Simulation summary

At the r2SCAN + one-dimensional multiphonon theory with HSE06 coupling level, a C atom occupying an O lattice site (C_O) in rock-salt MgO (μ_tot(q = +1) = 3 μB, μ_tot(q = 0) = 2 μB) (remark: the carrier changes its orbital on the way; such values missed their lab check badly, and real capture can be far faster) shows a direct multiphonon capture cross-section at 300 K (hole capture at charge 0) of 1.6e-16 cm².
According to DD-r2SCAN + one-dimensional multiphonon theory with HSE06 coupling, a Hg atom occupying a Ti lattice site (Hg_Ti) in rutile (TiO2) (μ_tot(q = -1) = 1 μB, μ_tot(q = -2) = 0 μB) (remark: one charge is never the lowest (negative U); depends on the cell's size; such values missed their lab check badly, and real capture can be far faster) has a direct multiphonon capture cross-section at 300 K (electron capture at charge -1) of 1.4e-23 cm².